{"compound": "a free-standing (-101) film of 3 cation layers cut from monoclinic (P21/c) HfO2", "system": "bare", "method": "r2SCAN+rVV10", "remark": "not checked against measurements; the film left that phase as it relaxed, and what it became depends on the search", "mean metal–ligand bond distance ⟨d⟩ in metal layer 1 numbered from the surface and averaged over the two faces [Å]": 2.063, "mean metal–ligand bond distance ⟨d⟩ in metal layer 2 numbered from the surface and averaged over the two faces [Å]": 2.119}